First-principles data

α-aluminum oxide (space group R3̄c, rhombohedral), N-C pair (NO–CO), charge +1, spin 1, about C1 symmetry, nucleus: Al with 4 O at 1.75 to 2.18 Å, 1 N at 1.90 Å and 1 C at 2.02 Å, 2.02 Å from the atom with the most spin by r2SCAN on HSE06 geometries (remark: the ground state is unsure; the sign means little, as η is near 1) -> quadrupole coupling eQVzz/h of ²⁷Al -8.36 MHz
wurtzite AlN (space group P63mc), interstitial H next to interstitial N, charge -1, spin 1/2, about Cs symmetry, nucleus: Al with 4 N at 1.76 to 1.92 Å, 1.76 Å from the atom with the most spin by HSE06 (remark: this charge is never the stable one; the sign means little, as η is near 1) -> quadrupole coupling eQVzz/h of ²⁷Al 9.57 MHz, field-gradient asymmetry η 1